* monoclinic HfO2 (space group P21/c), Si on Hf's site next to Ti on Hf's site, charge -1, spin 1/2, about C1 symmetry, nucleus: O with 1 Ti at 2.12 Å and 3 Hf at 2.13 to 2.21 Å, 2.12 Å from the atom with the most spin: r2SCAN on HSE06 geometries e²qQ/h for ¹⁷O -0.80 MHz, Voronoi spin population of the atom 0.017 electrons
* alpha-Al2O3 (space group R-3c), N on O's site next to Zr on Al's site, charge -1, spin 1/2, about C1 symmetry, nucleus: O with 3 Al at 1.81 to 2.04 Å and 1 Zr at 2.22 Å, 2.22 Å from the atom with the most spin: DD-PBE0 on HSE06 geometries (remark: the sign means little, as η is near 1) e²qQ/h for ¹⁷O 2.55 MHz